compound, symmetry, system, theory, remark, result, expt.
Zr2CrPt9, P4/mmm, -, DFT-r2SCAN, -, μ_0M 0.20 T; degree of spin polarisation at the Fermi energy 44 %, -
Sc6Cu2Zn, No. 71, -, DFT-r2SCAN, -, Drude plasma frequency 1.51 eV; Fermi-surface rms average of v_F 1.56 ×10⁵ m/s; product of electrical resistivity ρ and carrier mean free path λ 37.3 ×10⁻¹⁶ Ω m²; lowest plasma frequency ω_p 1.31 eV; maximum Drude plasma frequency 1.72 eV; electrical resistivity times electron mean free path (ρ·λ) for transport along the best axis 30.4 ×10⁻¹⁶ Ω m², -
carbon, No. 194, -, r2SCAN+rVV10, -, formation enthalpy 0.0 eV atom⁻¹, "C (diamond, Fd-3m): formation enthalpy 1.9 kJ/mol"
In3Te2Se, No. 139, -, r2SCAN+rVV10, -, hyperbolic bandwidth 0.00 eV; average interband ε₂ between 800 and 2500 nm 6.3, -
Sr3ScHf2O9, No. 164, -, DFT-r2SCAN, -, mean Bader charge on strontium atoms 1.65 e; mean Bader charge on scandium atoms 2.10 e; mean Bader charge on hafnium atoms 2.67 e; mean Bader charge on oxygen atoms -1.38 e, -
NbPd9Al2, No. 123, -, DFT-r2SCAN, -, EFG V_zz (Nb) 0.55 ×10²¹ V/m²; η_Q(Nb) 0.00; magnitude of the Nb quadrupole coupling constant 4.22 MHz; highest pure quadrupole resonance frequency of niobium 0.703 MHz; EFG V_zz (Al) 0.06 ×10²¹ V/m²; η_Q(Al) 0.00, -
K4LaNp3O12, No. 12, 237Np nuclear gamma resonance (NGR) spectrum, DFT-r2SCAN, -, mean isomer shift δ with respect to NpAl2 -52 mm/s, -
Zr2RhAl3, No. 194, -, DFT-r2SCAN, -, "ε″ (interband, 3 eV) 14; ε″ (interband, 5 eV) 8.7", -
ZrTaNb2Co2, Fmm2, -, DFT-r2SCAN, -, volume 16 A^3/atom, -
Y6PtTe3Se2, No. 12, -, r2SCAN+rVV10, -, total DOS at the Fermi energy calculated with SOC 0.44 per eV per atom, -
BaLaAgTeSe2, No. 63, -, r2SCAN+rVV10, elastically unstable, density ρ 5.91 g/cm³, -
Y2IrPd3In2, No. 156, -, DFT-r2SCAN, -, formation enthalpy -0.8 eV atom⁻¹, -